{"compound": "near-interface Ge DB (three Ge back bonds) with extra H in GeO2/Ge(001)", "system": "1.5 Å into the Ge from interface 2", "method": "hybrid DFT (HSE06)", "remark": "one site in one model; a lower structure may be missing; not checked against measurements", "binding energy (positive if bound) relative to interstitial H 6.3 Å into the Ge (Fermi level at the VBM of Ge) [eV]": 2.08, "binding energy (positive if bound) relative to interstitial H 6.3 Å into the Ge (Fermi level at mid-gap of Ge) [eV]": 2.10, "binding energy (positive if bound) relative to interstitial H 6.3 Å into the Ge (Fermi level at the CBM of Ge) [eV]": 1.43}